AgCo(SeO4)2 (space group C2/m, #12) was studied in r2SCAN+U, where its mean Ag Bader volume equals 15.8 Å³, its mean Co Bader volume equals 8.9 Å³, its mean Se Bader volume equals 8.5 Å³ and its mean O Bader volume equals 14.6 Å³.

AlAsS3 (space group C2/m) was studied in r2SCAN+rVV10, where its mean Al Bader volume equals 5.1 Å³, its mean As Bader volume equals 22.5 Å³ and its mean S Bader volume equals 29.4 Å³.

Within r2SCAN+rVV10, C15H12N2O2 (space group Cc, #9) is found to have a mean C Bader volume of 10.2 Å³, a mean H Bader volume of 6.1 Å³, a mean O Bader volume of 15.2 Å³ and a mean N Bader volume of 19.4 Å³.

KGaGeTe3 (space group Cmcm, #63) was studied in r2SCAN+rVV10, where its mean K Bader volume equals 22.5 Å³, its mean Ga Bader volume equals 17.1 Å³, its mean Ge Bader volume equals 19.4 Å³ and its mean Te Bader volume equals 42.6 Å³.

La2C2Cl (space group C2/c, #15) was studied in r²SCAN, where its mean La Bader volume equals 22.8 Å³, its mean C Bader volume equals 15.1 Å³ and its mean Cl Bader volume equals 29.8 Å³.

Rb2HPO4·2H2O (space group P2_1/c, #14) was studied in r²SCAN, where its mean Rb Bader volume equals 26.1 Å³, its mean H Bader volume equals 1.6 Å³, its mean P Bader volume equals 2.9 Å³ and its mean O Bader volume equals 18.2 Å³.

Within r²SCAN, MoAl5 (space group P6_322, #182) is found to have a mean Mo Bader volume of 25.3 Å³ and a mean Al Bader volume of 13.1 Å³.

BaP3 (space group C2/m, #12) was studied in r²SCAN, where its mean Ba Bader volume equals 26.7 Å³ and its mean P Bader volume equals 24.0 Å³.

Cs2NaCuCl6 (space group Fm-3m, #225) was studied in r2SCAN+rVV10, where its mean Cs Bader volume equals 34.9 Å³, its mean Na Bader volume equals 8.9 Å³, its mean Cu Bader volume equals 9.4 Å³ and its mean Cl Bader volume equals 29.4 Å³.

Within r²SCAN, ScRh3Ga2 (space group Cmmm, #65) is found to have a mean Sc Bader volume of 9.2 Å³, a mean Rh Bader volume of 17.7 Å³ and a mean Ga Bader volume of 11.9 Å³.

Ba2CaWN4 (space group Pbca, #61) was studied in r²SCAN, where its mean Ba Bader volume equals 26.1 Å³, its mean Ca Bader volume equals 13.3 Å³, its mean W Bader volume equals 12.4 Å³ and its mean N Bader volume equals 19.3 Å³.

Ca5In2As (space group I4/mcm, #140) was studied in r²SCAN, where its mean Ca Bader volume equals 17.5 Å³, its mean In Bader volume equals 47.4 Å³ and its mean As Bader volume equals 52.3 Å³.

Nb2BN (space group Cmcm, #63) was studied in r²SCAN, where its mean Nb Bader volume equals 12.1 Å³, its mean B Bader volume equals 9.3 Å³ and its mean N Bader volume equals 10.6 Å³.

silver gallium telluride (space group P-4m2, #115) was studied in r2SCAN+rVV10, where its mean Ag Bader volume equals 24.8 Å³, its mean Ga Bader volume equals 18.5 Å³ and its mean Te Bader volume equals 38.7 Å³.

C18H16N2S2 (space group P-1, #2) was studied in r2SCAN+rVV10, where its mean C Bader volume equals 9.7 Å³, its mean H Bader volume equals 6.2 Å³, its mean N Bader volume equals 14.7 Å³ and its mean S Bader volume equals 25.4 Å³.

AgGa2 (space group P-3m1, #164) was studied in r²SCAN, where its mean Ag Bader volume equals 18.3 Å³ and its mean Ga Bader volume equals 16.6 Å³.

Y4RuPd2 (space group R-3m, #166) was studied in r²SCAN, where its mean Y Bader volume equals 17.2 Å³, its mean Ru Bader volume equals 27.1 Å³ and its mean Pd Bader volume equals 34.2 Å³.

Within r2SCAN+rVV10, ordered Rb1.5K0.5Po (space group P-4m2, #115) is found to have a mean Rb Bader volume of 33.9 Å³, a mean K Bader volume of 27.2 Å³ and a mean Po Bader volume of 76.9 Å³.

Pd2Pt2Sn (space group C2/m, #12) was studied in r²SCAN, where its mean Pd Bader volume equals 15.1 Å³, its mean Pt Bader volume equals 17.6 Å³ and its mean Sn Bader volume equals 14.4 Å³.

rubidium rhodizonate (space group C2/m, #12) was studied in r²SCAN, where its mean Rb Bader volume equals 25.8 Å³, its mean C Bader volume equals 7.1 Å³ and its mean O Bader volume equals 16.9 Å³.

Yb2IrGe2 (space group C2/m, #12) was studied in r²SCAN, where its mean Yb Bader volume equals 16.3 Å³, its mean Ir Bader volume equals 25.0 Å³ and its mean Ge Bader volume equals 22.7 Å³.

CsKSiO3 (space group P-1, #2) was studied in r²SCAN, where its mean Cs Bader volume equals 34.1 Å³, its mean K Bader volume equals 19.9 Å³, its mean Si Bader volume equals 3.1 Å³ and its mean O Bader volume equals 18.5 Å³.

Within r²SCAN, Ti6CuGa2 (space group P-62m, #189) is found to have a mean Ti Bader volume of 13.2 Å³, a mean Cu Bader volume of 20.9 Å³ and a mean Ga Bader volume of 22.7 Å³.

Within r²SCAN, Ti4Nb2Al3C3 (space group C2/c, #15) is found to have a mean Ti Bader volume of 9.9 Å³, a mean Nb Bader volume of 14.9 Å³, a mean Al Bader volume of 20.8 Å³ and a mean C Bader volume of 12.2 Å³.